compound & space group & functional & remark & ΔH$_f$ [eV per atom] \\
\hline
hexagonal InW$_2$C & No. 194 & AM05 & doubtful: it includes the strain energy of another functional's geometry & 0.18 \\
tetragonal Pd$_3$AuY$_2$ & No. 99 & PBEsol & - & -0.79 \\